[PBEsol] La2FeAlO6 [P4/mmm]: density of states within about 0.2 eV of the Fermi energy = 0.252 states/eV per atom, electron spin polarization in an energy window around E_F = -57.74 %
[LDA] Sn2CuAg2Ni3 [Pmm2], +3% (001) biaxial strain, out-of-plane dimension fixed: density of states within about 0.2 eV of the Fermi energy = 0.530 states/eV per atom, strain energy = 23.66 meV/atom, mean biaxial stress (tension positive) = 8.207 GPa
[PBEsol] L10 NiFe [P4/mmm]: density of states within about 0.2 eV of the Fermi energy = 0.645 states/eV per atom, average Fermi velocity = 4.546 10⁵ m/s, electron spin polarization in an energy window around E_F = -31.21 %, largest single-site spin moment (m_max) = 2.535 μ_B [experiment: Fe0.5Ni0.5 (alloy, Fm-3m): ordered moment = 2.54 μB (single crystal, for Fe, 300 K, disordered, neutron scattering)]
[MS2] NiAs-type NbS, +3% (0001) biaxial strain, out-of-plane dimension fixed: density of states within about 0.2 eV of the Fermi energy = 0.661 states/eV per atom, average Fermi velocity = 5.520 10⁵ m/s, strain energy = 30.38 meV/atom, mean biaxial stress (tension positive) = 10.34 GPa
[WC] WMoP3As [Cm]: density of states within about 0.2 eV of the Fermi energy = 0.181 states/eV per atom
[WC] CuPdCo [P-3m1]: density of states within about 0.2 eV of the Fermi energy = 0.926 states/eV per atom, electron spin polarization in an energy window around E_F = -62.85 %, largest single-site spin moment (m_max) = 1.738 μ_B
[LDA] Mo3TiN2 [Imm2]: density of states within about 0.2 eV of the Fermi energy = 0.389 states/eV per atom
[PBE] ordered Ge0.5Si1.5C3 [Cm], biaxially strained by -2% in the (001) plane: density of states within about 0.2 eV of the Fermi energy = 0.171 states/eV per atom, strain energy = 10.06 meV/atom, mean biaxial stress (tension positive) = -8.003 GPa